DFT results

[HSE06+D3(BJ)] LiTeO3F in C2/m: calculated smallest direct gap = 4.507 eV, Hill-averaged shear modulus GH = 12.93 GPa, E_Hill = 32.29 GPa, Poisson's ratio νH in the Hill approximation = 0.249